compound & space group & case & theory & remark & result \\
\hline
tetragonal rutile tin dioxide & - & vanadium substituting for Sn, charge 0, spin 1/2, about D2h symmetry, nucleus: Sn with 6 O at 2.06 to 2.08 Å, 3.7 Å from the atom with the most spin, mean of 4 alike & DD-PBE0 on HSE06 geometries & - & spin-up minus spin-down electron count in the atom's Voronoi cell 0.002 electrons \\
one H atom on a suspended h-BN monolayer with an SW defect & - & transition state for passage through the defect, whose two faces differ after relaxation, one taken as the upper & r2SCAN+rVV10 & the atom heals the defect & out-of-plane height above the sheet mid-plane -0.17 Å; net atomic charge of H from Bader analysis -0.76 e; magnetic moment on H within the projector augmented-wave sphere 0.01 Bohr magnetons; shortest distance between the guest H and the B atoms of the sheet 1.21 Å; largest atomic shift in the 2D host lattice 0.55 Å; energy penalty for distortion of the host sheet 2.03 eV \\
initially clean a-InGaZnO$_4$ carrying 3.4 HCl per square nanometre & - & recoil ejection of Cl from the surface, primary knock-on atom Cl, 0.01 Å deeper than the outermost atom, 1 Cl–In bond to the slab, directed along the normal toward vacuum, 1.16 nm² cell, 0 K & RPBE on r2SCAN geometries & not checked against measurements; a learned potential made the glass & unrelaxed removal energy of neutral Cl (all atoms fixed) 3.60 eV \\
monoclinic zirconia & P2$_1$/c & Mg substituting for Zr neighboring Ti substituting for Zr (Mg$_\text{Zr}$–Ti$_\text{Zr}$), most favourable atomic arrangement for each defect charge & DD-r2SCAN & the pair may not be bound; its two charges lie on unlike sites or axes; not checked against measurements & (−2/−3) CTL above the VBM 4.62 eV; linear pressure coefficient of ε(-2/-3) − E$_{VBM}$ 27 meV/GPa; pressure coefficient of the energy separation from the (-2/-3) level up to the CBM -25 meV/GPa \\